With r2SCAN, we obtain for RhSb$_2$Sc$_6$ (space group P$\bar{6}$2m) a magnetic moment at the Rh site of 0.15 μ_B.